Calculated properties

According to RPBE//r2SCAN+rVV10, the etch step *AlF2 + *N + HF(g) + H2O(g) → *AlF2-F + *N-H + H2O(g) (HF splitting its H-F bond over AlF2 and N, with H2O as the proton's relay) on AlN(0001) with F:Al(top) = 3:4 (simulation box with 1.00 nm² in-plane area) (remark: not checked against measurements; the polar slab has an unscreened field) has a co-adsorption energy of both molecules before reaction (negative if bound) of -2.87 eV.
At the RPBE//r2SCAN+rVV10 level, the etch step (*O)3Si(CH3) + Cl(g) → (*O)3Si(CH2•) + HCl(g) (Cl• taking H) on α-cristobalite SiO₂(101) at a single-silanol coverage of 4.9 groups/nm² (simulation box with 1.63 nm² in-plane area) (remark: not checked against measurements; the product is barely a minimum) shows a desorption energy of the gaseous product of 0.05 eV.
At the rev-vdW-DF2//r2SCAN+rVV10 level, CO adsorption on fluorinated monoclinic ZrO₂(001), bridging F coverage 7.5 nm⁻² (coverage 0.93 × 10¹⁴ cm⁻², molecular state) (remark: not checked against measurements) shows an adsorption energy (negative if bound) of -0.49 eV.
At the ωB97X-D3(BJ) level, the reactant complex of the gas-phase ligand exchange MoH2Cl2 + AlH3 → MoH3Cl + AlH2Cl (triplet) shows a Mo-Cl distance (bond that the reaction breaks) of 2.25 Å, a Mo-Cl Mayer bond order (bond that the reaction breaks) of 1.11, a Al-H distance (bond that the reaction breaks) of 1.71 Å, a Al-H Mayer bond order (bond that the reaction breaks) of 0.45, a Mo-H distance (bond that the reaction forms) of 1.80 Å and a Mo-H Mayer bond order (bond that the reaction forms) of 0.48.
At the r²SCAN level, Ge on Au's site in AuAl2 (space group Fm-3m) (remark: not checked against measurements) shows a solution energy (against bulk Ge and bulk Au) of 1.33 eV.
At the r2SCAN molecular dynamics level, one impact of a neutral 25 eV Ar atom on bare (1̄11)-oriented monoclinic HfO₂ surface (off-normal angle 55°, line of incidence missing Hf at 1.2 Å below the top by 1.80 Å and O at 0.4 Å below the top by 1.58 Å, substrate at 0 K, z measured downward from the highest host atom, z < 0 above) (remark: one trajectory, not a mean) shows a distance from the projectile to its nearest atom (at 36.8 fs) of 2.02 Å, a distance from the projectile to its nearest atom (at 43.3 fs) of 2.04 Å, a distance from the projectile to its nearest atom (at 63.8 fs) of 1.69 Å, a distance from the projectile to its nearest atom (at 89.1 fs) of 2.82 Å, a distance from the projectile to its nearest atom (at 112.7 fs) of 3.32 Å and a distance from the projectile to its nearest atom (at 147 fs) of 4.19 Å.
At the r²SCAN level, a C interstitial in tungsten (W) (space group Im3̄m) (108-atom host supercell) (remark: not checked against measurements) shows a site preference energy (by which it's more stable than C off-centre on a vacant W site, with any replaced atom going to the bulk) of 1.50 eV.
At the HISS level, the interface of SiO₂ on Si₀.₅Ge₀.₅(001) (strained to match Si) with a nearby Si dangling bond whose three back bonds go to Ge, O and Si (0.7 Å into the Si0.5Ge0.5 from interface 2, total charge 0, reaction: Si• + HF → Si-F + H) (remark: one path at one site in one model; the released atom ends up bonded, not free; an end point may not be fully relaxed; the path dips below its start; the path dips below its end; not checked against measurements) shows a reaction energy (final less initial state) of -0.88 eV.
According to ωB97M-V/SMD//B3LYP-D4, the aqueous reaction between the OH⁻ anion and Si(SiH₃)₂(OH)-H (a cluster analogue of silicon) that breaks the Si–H bond (3 additional explicit water molecules, 1 M etchant, associative mechanism) (remark: this method missed its lab check; no saddle was found, so a constrained structure stands in for it) has a Gibbs energy of the first transition state relative to the separated reactants (Si-O forms, 25 °C) of 30.7 kJ/mol and a Gibbs energy of the second transition state relative to the separated reactants (Si-H breaks, 25 °C) of 36.8 kJ/mol.
According to LAK with a full core hole on r2SCAN geometries, an O atom (neighbours Zn at 1.94 Å (which has 4 O), Zn at 1.98 Å (4 O), Zn at 2.01 Å (4 O), Zn at 2.17 Å (5 O); 2.06 Å from the defect) at an O vacancy (charge +2; the missing O was bonded to 4 Zn; nearest metals Zn at 1.9 Å, Zn at 2.0 Å, Zn at 2.2 Å, Zn at 2.5 Å and Zn at 3.4 Å) in In-Ga-Zn oxide (amorphous, 1:1:4 metal atomic ratio) (1 eV broadening, energies calibrated against the measured ZnO peak) (remark: not checked against measurements; a learned potential made the glass; includes a lasting rearrangement of the glass) has a peak cross-section of the O K-edge absorption (1st of 2 peaks) of 1.04 Mb and a peak cross-section of the O K-edge absorption (2nd of 2 peaks) of 0.58 Mb.
At the harmonic transition-state theory on RPBE//rev-vdW-DF2 level, the breakup of surface-bound (CH₃)₂NNH₂ into adsorbed N(CH₃)₂ and NH₂ fragments on the (0001) face of ruthenium already carrying 2.9 PF₃ per square nanometer (slab area 1.02 × 10⁻¹⁴ cm² per cell) (remark: may be too fast, as any rise to the separated fragments isn't counted) shows a log10 of the forward rate constant in s⁻¹ (200 °C) of 9.1, a log10 of the forward rate constant in s⁻¹ (300 °C) of 9.9 and a log10 of the forward rate constant in s⁻¹ (400 °C) of 10.4.
At the RPBE level, Ta diffusion along the fcc Cu Σ3[11̄0](111) STGB (remark: the same calculation in r2SCAN missed its lab check) shows an energy of the substitutional Ta above the most stable state of Ta there of 0.00 eV and an energy of the pair of substitutional Ta and a vacancy on Cu sites above the most stable state of Ta there of 0.92 eV.
According to binary-encounter-Bethe (BEB) theory on G0W0 levels//ωB97X-D3(BJ), gaseous Co(CO)(NO)(NMe3) (name: carbonyl(nitrosyl)(trimethylamine)cobalt) (remark: not checked against measurements; spin-contaminated) has a total electron-impact ionization cross section at 50 eV of 19.8 Å², a total electron-impact ionization cross section at 70 eV of 21.7 Å², a total electron-impact ionization cross section at 100 eV of 22.0 Å², a total electron-impact ionization cross section at 200 eV of 18.7 Å², a total electron-impact ionization cross section at 500 eV of 11.8 Å² and a total electron-impact ionization cross section at 1000 eV of 7.38 Å².
At the PBEsol on HSE06 geometries level, a F dopant on a N site neighboring a Fe dopant on a Ga site in gallium nitride (GaN) (charge +2, spin 5/2, about Cs symmetry, nucleus: N with 1 Fe at 1.91 Å and 3 Ga at 1.95 to 1.97 Å, 1.91 Å from the atom with the most spin, mean of 2 alike) shows an isotropic ¹⁴N hyperfine coupling a of 3.44 MHz, an axial ¹⁴N hyperfine coupling b (A∥ = a + 2b) of 0.91 MHz, a quadrupole coupling eQVzz/h of ¹⁴N of -0.74 MHz and a net spin on the atom (in its Voronoi cell) of 0.236 electrons.
According to HSE, Se on N's site in β-Si3N4 (space group P63/m) (charge +2, spin 1/2, on the N site with 3 Si at a mean 1.73 Å, about C3h symmetry, nucleus: N with 3 Si at 1.78 Å, 2.75 Å from the atom with the most spin, mean of 2 alike) has a principal ¹⁴N hyperfine value (smallest in size) of 9.86 MHz, a principal ¹⁴N hyperfine value (middle in size) of 9.86 MHz, a principal ¹⁴N hyperfine value (largest in size) of 40.0 MHz and a core-polarization part of the isotropic ¹⁴N hyperfine coupling of -9.96 MHz.
At the LC-ωPBE-D3(BJ)/SMD//B3LYP-D4 with no outer waters and a literature proton hydration energy level, H⁺ dissociation from aqueous [Ru(C₃H₂O₄)₂(H₂O)₂]⁻ to form [Ru(C₃H₂O₄)₂(OH)(H₂O)]²⁻ (ligand, in any protonation state: malonate) (remark: the same calculation in ωB97M-V/SMD missed its lab check; the method's mean absolute error on like measurements is 4.1 log units) shows a pKa at 25 °C of 7.4.
According to ωB97M-V/SMD//B3LYP-D4, the aqueous cleavage of the Si-Si bond of SiF-Si at a corner of a ten-atom cage cut from silicon and capped with H, as on a (111) face (a cluster model of silicon) by acid hydrolysis with H3O⁺ (3 additional explicit water molecules, 1 M etchant, associative mechanism) (remark: this method missed its lab check; the change with temperature is unreliable; rough, as its top isn't a saddle; a lower path may exist; probably too high, as the hydronium must stay beside the bond) has a Gibbs energy barrier at 80 °C (largest rise from the reactants or any minimum reached first) of 176.7 kJ/mol, a log10 of the Eyring rate per bond in s⁻¹ (80 °C, 1 mol/L of etchant) of -13.3, a Gibbs energy barrier at 160 °C (largest rise from the reactants or any minimum reached first) of 193.8 kJ/mol and a log10 of the Eyring rate per bond in s⁻¹ (160 °C, 1 mol/L of etchant) of -10.4.
According to optB88-vdW//rev-vdW-DF2, Hf(cyclo[CCHCHCHCH])(CH3)2Cp adsorbed on Si-terminated HfSi(210) (axes b < c < a) (remark: the same calculation in rev-vdW-DF2 missed its lab check; an adsorbate's ring lies on the surface, and has nearly left its metal) has a formation energy (against Hf(s), CH4(g) and H2(g)) of 9.30 eV.
According to rev-vdW-DF2, the reaction CHCHCCHCH* + O* → CHCHCCHC* + OH* on Ir(100) has a C-H distance in the transition state (breaking bond) of 1.42 Å, a H-O distance in the transition state (forming bond) of 1.22 Å, a magnitude of the transition state's imaginary frequency (rigid slab) of 1432 cm-1, a net Bader charge on the adsorbate in the transition state of -1.22 e and a zero-point correction to the forward barrier of -0.14 eV.
At the rev-vdW-DF2 level, CH₃CCHCCH₃(ads) → CH₃CCHCCH₂(ads) + H(ads) on CoSi₂(110) with mixed Co/Si termination (remark: not checked against measurements) shows a reaction energy (each species adsorbed separately) of 0.36 eV.
According to PW6B95-D3(BJ)//ωB97X-D3(BJ) (ωB97X-V for some structures), the gas-phase adduct of Ni(PF₃)₃ with CH₃CH₂I preceding oxidative addition to form Ni(C₂H₅)I(PF₃)₃ (spin multiplicity 1) (remark: not checked against measurements) has an enthalpy at 298 K relative to the separated reactants of -82.1 kJ/mol.
According to DD-PBE0 + transition-state theory with r2SCAN prefactors, H interstitial in low-density amorphous InGaZnO₄ (4.75 g/cm³) (168-atom model no. 6) (remark: a learned potential made the glass; the activation energy is too high, to judge by measurements) has a log10 of the defect's diffusivity in cm²/s (at 100 °C, Fermi level at the conduction band minimum, with trapping at charge -1) of -31.6, a log10 of the defect's diffusivity in cm²/s (at 200 °C, Fermi level at the conduction band minimum, with trapping at charge -1) of -25.2 and a log10 of the defect's diffusivity in cm²/s (at 300 °C, Fermi level at the conduction band minimum, with trapping at charge -1) of -21.1.
According to RPBE//rev-vdW-DF2, the reaction Si3H8* → SiH3SiH2* + SiH3* on Si-terminated PtSi(011) (axes b < a < c) precovered with 5.1 F per nm² (1.58 nm² cell) (remark: the barrier may be too high, as the path starts above the reactants' lowest state; the surface itself rearranges; the layer rearranges into a higher form than its reference, and a lower one may exist; the clean surface was searched harder than the layer) has an energy of the transition state less that on the clean surface, both relative to the gas of 2.90 eV.
At the HSE06 on r2SCAN+rVV10 geometries level, layered hexagonal (held flat) GaN with Mg on 16.7% of the cation sites and Si on 16.7% of the cation sites (clamped to the wurtzite phase's (0001) plane at 0% biaxial strain, one quasi-random Ga32Mg8Si8N48 cell) (remark: not checked against measurements) shows a highest filled level relative to the wurtzite film's (aligned at the anions) of 0.22 eV and a lowest empty level relative to the wurtzite film's (aligned at the anions) of 0.16 eV.